| Crystal | Case | Method | Remark | C 1s BE (vs. E_vac of the adsorbate-free surface, one-point calibration to experiment) [eV] |
|---|---|---|---|---|
| amorphous HfO2 with 6.7 OH groups/nm² | C atom (in C7H12HfNO; bonded to H, 2 C and Hf; one of 5 alike) of the adsorbed product of the step O-Hf(C5H5)(NMe2)2* + H2O → O-Hf(C5H5)(NMe2)(OH)* + HNMe2 (earlier: HfCp(NMe2)3 binds at O-H and loses NMe2 as HNMe2), adsorbed at an areal density of 0.84/nm² | r²SCAN ΔSCF on r²SCAN+rVV10 geometries | its lab check passed, but had no case like this; one small patch, and a learned potential made the glass; the product may have lower forms | 289.27 |
| amorphous SiO2 with 4.1 F per nm² | C atom (bonded to 3 H and N; one of 3 alike) of intact adsorbed NMe3, coverage 0.69 per nm² | r²SCAN ΔSCF on r²SCAN+rVV10 geometries | its lab check passed, but had no case like this; one small patch, and a learned potential made the glass; the surface is metastable, as it has a lower form | 292.30 |